DFT results

crystal	symmetry	functional	result
Cr2TaO6	P42/mnm	GGA-PBE	calculated electronic band gap 0.0 eV
Tl2In4O7	P-3	r²SCAN+rVV10	magnetic moment 0.0 μ_B/atom
rhombohedral CsGeCl3	-	r²SCAN	V/N 32 Å3/atom
ScMnCo4	F-43m	r²SCAN	E_f -0.2 eV per atom